crystal & symmetry & system & functional & remark & result \\
\hline
star-C4 adsorbed on Si-terminated IrSi(011) (axes b < a < c) & - & star-C4: three bare carbon atoms around a fourth & optB88-vdW//rev-vdW-DF2 & the same calculation in rev-vdW-DF2 missed its lab check & formation energy (against CH4(g) and H2(g)) 8.98 eV \\
CoSi$_{2}$ & Fm$\bar{3}$m & free-standing (111) slab, 3.07 nm thick,, 30 atomic layers thick, terminated on each side by Si 0.77 Å above the next Co plane before relaxation, ordered top-side F adsorption at 8.2×10¹⁴ atoms/cm² & RPBE on rescaled r2SCAN geometries & not checked against measurements & adsorption energy per F atom (against ½ F2, negative if bound, without zero-point energy) -3.71 eV \\
reaction MoH(Cp)* → Mo(Cp)* + H* on Mo(321) & - & - & harmonic transition-state theory on RPBE//rev-vdW-DF2 & - & log10 of the forward rate constant in s⁻¹ (200 °C) 12.2; log10 of the forward rate constant in s⁻¹ (300 °C) 12.4; log10 of the forward rate constant in s⁻¹ (400 °C) 12.6; log10 of the backward rate constant in s⁻¹ (300 °C, per site at unit coverages) 11.2 \\
transfer of the cyclic ligand from Ru(cyclo[CCHCHCHCHCH])* to the Al-terminated RuAl(100) surface, leaving a bare Ru adatom & - & - & r2SCAN+rVV10//rev-vdW-DF2 & the same calculation in rev-vdW-DF2 missed its lab check; only an estimate, as no saddle converged & activation barrier from the adsorbed reactant 1.14 eV \\
GaN & - & manganese dopant on a gallium site adjacent to a gallium monovacancy (MnGa–VGa), spin state with total moment 3 μB for defect charge -2 and 4 μB for defect charge -3 & DFT (r2SCAN) & such values missed their lab check & emission width at 0 K (hole capture at charge -3) 0.34 eV \\
amorphous Al$_{2}$O$_{3}$ with 7.2 OH/nm² & - & tricarbonyl(cycloheptatriene)molybdenum adsorbed on a full inhibitor layer of aniline (bound by aniline + OH* → C6H6N* + H2O; 4.5 per nm²), less one molecule per cell,, slab cell with a surface area of 1.11 nm² & transition-state theory on optB88-vdW//r2SCAN+rVV10 & not checked against measurements; one patch of a glass that a learned potential made; the slab has a lower form; with estimated vibrations & Arrhenius activation energy of molecular desorption (250 °C) 0.74 eV; log10 of the rate constant of molecular desorption in s⁻¹ (150 °C) 9.1; log10 of the rate constant of molecular desorption in s⁻¹ (250 °C) 10.8; log10 of the rate constant of molecular desorption in s⁻¹ (350 °C) 11.9 \\
gaseous GeH2(GeH3) & - & name: (germyl)dihydridogermanium & CCSD(T)//ωB97X-D3(BJ) & not checked against measurements & vertical ionization energy 8.18 eV; adiabatic ionization energy 7.46 eV; vertical electron affinity 1.31 eV; adiabatic electron affinity 2.08 eV; anion vertical detachment energy 2.77 eV \\
amorphous Ta2O5 & - & reaction Ta-O + NH3 → Ta-NH2 + H-O of one molecule with one Ta-O bond, at one 2.02 Å bond picked as typical, with the attacked Ta bonded to 6 O, and the leaving O to 2 Ta at an angle of 167° to the bond & r2SCAN+rVV10 & a learned potential made the glass; other bonds change too; rough, as the saddle's unstable mode wasn't resolved; the attacked bond doesn't fully break; a higher saddle may lie on the way & zero-point correction to the transition-state energy (relative to the free gas and the empty glass) 0.06 eV \\
Me-amd adsorbed on Ru(0001) precovered with 9.8 O per nm² & - & 1.02 nm² cell, Me-amd: N,N'-dimethylacetamidinate & RPBE//rev-vdW-DF2 & the same calculation in rev-vdW-DF2 missed its lab check on clean surfaces & formation energy (against CH4(g), NH3(g) and H2(g)) 5.66 eV; change in adsorption energy from the clean surface (positive if weaker) 0.76 eV \\
Al$_{2}$O$_{3}$ on (001) silicon & - & O atom (bonded to 1 Si at 1.63 Å and 1 Al at 1.73 Å with an angle of 161°; 3.3 Å from the defect's centre; 1.2 Å into the amorphous Al2O3 from the interface) at a Si dangling bond (backed by three Si) (charge -1; 0.2 Å into the Si from the interface) in a stack & HSE06 ΔSCF & atoms' shifts narrowly missed their lab check; one small model of the interface & core-level O 1s binding-energy shift (relative to the same atom without the defect) -0.54 eV \\
a-InGaZnO$_{4}$ obtained at a quenching rate of 3 K ps⁻¹ & - & In atom (bonded to 5 O and 1 H; to 5 O without the defect; 2.13 Å from the defect) at interstitial H (charge -1; as H on metal; nearest metals Ga at 1.6 Å, In at 2.1 Å, Zn at 2.6 Å, Zn at 3.2 Å and Zn at 3.3 Å) & DFT (r2SCAN) & such values missed their lab check, which had only other elements; a learned potential made the glass; usually not the lowest form at this charge; includes a lasting rearrangement of the glass & quadrupole coupling C_Q of ¹¹⁵In 214 MHz; field-gradient asymmetry η 0.46 \\
excess oxygen atom in a-Mo$_{2}$C & - & in one cell, at the most stable site, with nearby atoms Mo 2.05, Mo 2.05, Mo 2.06, Mo 2.06, Mo 2.25 Å away, without zero-point energy & RPBE on rescaled r2SCAN geometries & not checked against measurements; a learned potential made the glass & solution energy at the most stable site (per atom, from triplet O2 gas) -1.82 eV \\
intermediate of the gas-phase ligand exchange Co(acac)2 + BH3 → CoH(acac) + BH2OC(CH3)(CHC(CH3)(O)) & - & quartet, with both the old and the new bonds; acac: acetylacetonate & PBE0-D3(BJ)//ωB97X-D3(BJ) & not checked against measurements & enthalpy at 298 K relative to the separated reactants -87.6 kJ/mol \\
clean (0001) surface of β-Si$_{3}$N$_{4}$ & - & B atom (in BCl2; bonded to 2 Cl, and to N of the surface) of reacted BCl3 (split into BCl2 (on N and Si) and Cl (on Si)), surface coverage 0.67 nm⁻² & PBEsol ΔSCF on r2SCAN+rVV10 geometries & not checked against measurements; the surface is metastable, as it has a lower form; other products may be lower; less sure, as electrons probably drifted into a level that the hole pulls down & core-level B 1s binding-energy shift (relative to B bonded to 3 Cl in gaseous BCl3) -1.28 eV \\
GaF$_{3}$ (bulk) & R-3c & etch reaction GaF3(s) + PMe3(g) → GaF3(PMe3)(g) & RPBE//r2SCAN+rVV10 & only r2SCAN+rVV10 has a lab check's verdict & overall reaction energy per atom removed -0.25 eV \\
W & Im-3m & Ag migration by the vacancy mechanism, on W's site, paired with a vacancy of W & RPBE on r2SCAN geometries & not checked against measurements & migration barrier (in all three dimensions) 1.73 eV; top of the highest hop in which the guest moves (above the lowest guest-vacancy pair) 0.59 eV; solute-vacancy binding energy (positive if they attract) 0.59 eV \\
oxygen vacancy in amorphous In–Ga–Zn–O (In:Ga:Zn = 2:1:1) & - & simulation cell of 171 atoms, sample ID 1 & DFT (r2SCAN) & a learned potential made the glass; not checked against measurements & mean energy over all O sites, relative to the most stable form found (charge +2, each only locally relaxed) 1.51 eV; standard deviation of the energy over all O sites (charge +2, each only locally relaxed) 0.61 eV \\
Si(100)-(2×1), with one H on each dimer atom & - & reaction Si-H* + Ru(PhEt)(Et-chd) → Si-Ru(PhEt)(Et-chd·H)* (Ru(PhEt)(Et-chd) = (1-ethyl-1,4-cyclohexadiene)(ethylbenzene)ruthenium), 1.18 nm² cell & r2SCAN+rVV10 & crowded by its periodic images & H-C distance at the transition state (a bond that the reaction forms) 1.14 Å; Ru-Si distance at the transition state (a bond that the reaction forms) 3.92 Å; Si-H distance at the transition state (a bond that the reaction breaks) 3.05 Å; lower bound on the transition state's imaginary frequency 181 cm-1 \\
water-induced Si–H scission in the Si model cluster Si(SiH$_{3}$)F$_{2}$-H under aqueous conditions & - & model with 3 extra explicit waters, reacting associatively in pure water & PBE0-D3(BJ)/SMD//B3LYP-D4 & this method missed its lab check & Gibbs energy of the reactant complex relative to the separated reactants (25 °C) 20.1 kJ/mol; Gibbs energy of the first transition state relative to the separated reactants (Si-O forms and 2 H transfers, 25 °C) 41.7 kJ/mol; Gibbs energy of the intermediate relative to the separated reactants (adduct, 25 °C) 22.0 kJ/mol; Gibbs energy of the second transition state relative to the separated reactants (Si-H breaks and H transfer, 25 °C) 53.8 kJ/mol; Gibbs energy of the product complex relative to the separated reactants (25 °C) -75.9 kJ/mol \\
tetragonal (P42/nmc) ZrO$_{2}$ with Si on 12.5% of the cation sites, the dopants occupying adjacent cation planes in turn, normal to the c axis of the polar phase & - & no applied stress or strain, modeled with a Zr$_{28}$Si$_{4}$O$_{64}$ cell & DFT (PBEsol) & not checked against measurements & shortest edge of the pseudocubic cell 5.003 Å; middle edge of the pseudocubic cell 5.032 Å; longest edge of the pseudocubic cell 5.204 Å \\
SiO$_{2}$ on (001) silicon & - & Si atom (bonded to 5 O at 1.65 to 1.81 Å; 1.8 Å from the defect's centre; 3.6 Å into the amorphous SiO2 from the interface) at an O dangling bond (backed by one Si) (charge -1; 4.0 Å into the amorphous SiO2 from the interface) in a stack & HSE06 ΔSCF & atoms' shifts narrowly missed their lab check; one small model of the interface; the frozen core made Si's shifts 12% too large in test molecules; includes this model's interface dipole & core-level Si 2p binding-energy shift (relative to the mean line inside the Si without the defect) 3.00 eV \\
wurtzite AlN with Be on 8.33% of the cation sites and O on 8.33% of the anion sites & - & stress-free, one quasi-random Al44Be4N44O4 cell, uniform polarization reversal through the layered hexagonal structure & HSE06 on r2SCAN+rVV10 geometries & - & computed band gap (at the transition state) 4.70 eV \\
the gas-phase dissociation BMe2(OtBu) → BMe2 + OtBu & - & - & PBE0-D3(BJ)//ωB97X-D3(BJ) & not checked against measurements & bond dissociation energy at 0 K 5.54 eV \\
α-cristobalite SiO2(101) with 4.9 single silanols per nm² & - & surface O atom (bonded to H and Si, and to Ta of the adsorbate; donating an H bond to O; level with the adsorbate-free surface's top heavy atom) beside intact adsorbed TaF5, coverage 0.61 per nm² & r2SCAN+rVV10 & - & bond length O-H 0.98 Å; bond length O-Si 1.68 Å; bond length O-Ta (to the adsorbate) 2.22 Å; hydrogen-bond length from H to its acceptor (donated to O) 2.10 Å \\
polar orthorhombic (Pca21) HfO$_{2}$ with Mg on 3.12% of the cation sites and compensating vacancies on 1.56% of the O sites & - & (001) epitaxial film, biaxial strain of 0%, alloy modelled by one Hf$_{31}$MgO$_{63}$ SQS, spatially uniform switching by oxygen transit through the metal planes, via Pbcm & r2SCAN+rVV10 & - & mean travel of the anions relative to the cations 0.696 Å; effective charge of an anion over its travel -2.02 e \\
the gas-phase dissociative electron attachment e⁻ + ZrCl4(PMe3) → ZrCl4⁻ + PMe3 & - & - & r2SCAN-D4//ωB97X-D3(BJ) & not checked against measurements & thermochemical threshold energy at 0 K -0.51 eV \\
the reaction cyclo[C(CH3)(O)CHCHCHCH]* → CH3C(O)CHCHCHCH* on Rh(211) & - & - & RPBE//rev-vdW-DF2 & - & activation barrier from the adsorbed reactant 0.87 eV \\
HCOOH on an unpassivated rutile TiO$_{2}$(110) surface & - & adsorbed without dissociation, 0.87/nm² & HSE06-D3//r2SCAN+rVV10 & depends on the slab's thickness; at best metastable, as a reacted form is lower in r2SCAN+rVV10 & adsorption energy (negative if bound) -1.43 eV \\
bare copper(111) & - & HfCl4 adsorbed on a full inhibitor layer of 3-hexyne (bound by hexyne → C6H9* + ½ H2; 2.7 per nm²), less one molecule per cell,, A = 1.48 nm², P = 10 Pa & transition-state theory on rev-vdW-DF2//r2SCAN+rVV10 & not checked against measurements; with estimated vibrations & log10 of the equilibrium fractional coverage by the intact molecule, ignoring reactions (250 °C) -3.6 \\
the gas-phase dissociative ionization e⁻ + CF3COOH → CF3CO2⁺ (as loosely held pieces) + H + 2 e⁻ & - & parent molecule: trifluoroacetic acid & r2SCAN-D4//ωB97X-D3(BJ) & - & thermochemical threshold energy at 0 K 12.17 eV \\
model of the native oxide film on cobalt, wurtzite CoO(0001) with bridging OH at a surface density of 5.7 nm⁻² & - & reaction HfCl4 → HfCl3* + Cl* at a full inhibitor layer of butanethiol (bound by BuSH + OH* → C4H9S* + H2O; 5.7 per nm²), less one molecule per cell,, A = 1.40 nm², P = 10 Pa & transition-state theory on HSE06-D3(BJ)//r2SCAN+rVV10 & not checked against measurements; from a constrained structure, not a true saddle; the top may be a constrained point on the way into the layer; with estimated vibrations & log10 of the rate constant of the reaction from the adsorbed state in s⁻¹ (250 °C) -3.5 \\
atomic Cl adsorbed on bare θ-TaN(0001), ending in Ta & - & coverage of 1.12 nm⁻² & r2SCAN+rVV10 & the surface is metastable, as it has a lower form & deformation energy of the surface 0.13 eV; interaction energy of the deformed adsorbate and surface -5.46 eV; nonlocal dispersion term of the adsorption energy -0.20 eV; zero-point energy change on adsorption 0.04 eV; highest harmonic wavenumber of the adsorbate 301 cm-1 \\